Calculated properties

YAG (Y3Al5O12) (Ia-3d), interstitial C
functional: HSE
nearest-neighbor C-O distance (charge state +4): 1.25 Å
nearest-neighbor C-O distance (charge state +2): 1.31 Å
nearest-neighbor C-O distance (charge state +1): 1.34 Å
nearest-neighbor C-O distance (charge state 0): 1.29 Å
nearest-neighbor C-O distance (charge state -1): 1.38 Å
nearest-neighbor C-O distance (charge state -2): 1.51 Å

the gas-phase dissociative electron attachment e⁻ + TaOCl3 → TaOCl2 + Cl⁻
functional: r2SCAN-D4//ωB97X-D3(BJ)
remark: not checked against measurements
reaction threshold energy from thermochemistry at 0 K: 1.36 eV

B + Mn system (two neutral atoms in free space), lowest electronic state found, the interaction energy over the bare nuclei's repulsion
functional: scalar-relativistic r2SCAN
remark: not checked against measurements
Coulomb screening factor for atoms 1.4 Å apart: 2.05e-05
Coulomb screening factor for atoms 1.5 Å apart: -0.000802
Coulomb screening factor for atoms 1.6 Å apart: -0.00147

amorphous phase of InGaZnO$_{4}$ (270 K/ps quench), Zn atom (bonded to 5 O at 1.97 to 2.10 Å), defect-free, quenched sample 4
functional: HSE06 on r2SCAN geometries
remark: such values missed their lab check; a learned potential made the glass
⁶⁷Zn NQCC (C_Q): -7.1 MHz